Within r²SCAN, Ga3AlSi2O10 in Cm is found to have an electron effective mass m* of 0.39 m0.

TaFeMg2O6 in R3 was studied in HSE06 (remark: not the ground state), where its computed largest E_g near the Fermi energy equals 3.776 eV, its computed energy of the lowest unoccupied state relative to the highest occupied state equals 3.776 eV and its highest spin moment of any atom equals 4.121 μ_B.